Calculated properties

Crystal & Case & Method & Remark & Result \\
\hline
methylated a-SiO$_2$ slab modeling SiOCH, bearing 2.8 Si-CH$_3$ groups and 1.4 OH groups per nm² & reaction [C4H7O2]* + Ru(EtCp)2 → EtCp* + [C4H7O2]Ru(EtCp) (Ru(EtCp)2 = bis(ethylcyclopentadienyl)ruthenium) at a full inhibitor layer of butanoic acid (bound by nPrCOOH + OH* → C4H7O2* + H2O; 0.7 per nm²), A = 1.45 nm², P = 10 Pa & transition-state theory on HSE06-D3(BJ)//r2SCAN+rVV10 & not checked against measurements; a higher saddle may lie on the way; from a constrained structure, not a true saddle; one patch of a glass that a learned potential made; the slab may have a lower form; with estimated vibrations & lg(k/s⁻¹) for the reaction starting from the adsorbed state, 250 °C -17.1 \\
amorphous Si$_3$N$_4$ with 4.3 NH$_2$ and 4.3 NH per 100 Å² of surface & reaction [C5HF6O2]* + MoO2Cl2 → Cl* + [C5HF6O2]MoO2Cl at a full inhibitor layer of hexafluoroacetylacetone (enol) (bound by Hhfac + NH2* → C5HO2F6* + NH3; 1.7 per nm²), A = 1.16 nm², P = 10 Pa & transition-state theory on optB88-vdW//r2SCAN+rVV10 & not checked against measurements; its edge-sharing tetrahedra may be unusually reactive; one patch of a glass that a learned potential made; the slab has a lower form; with estimated vibrations & lg(k/s⁻¹) for the reaction starting from the adsorbed state, 400 °C -1.0 \\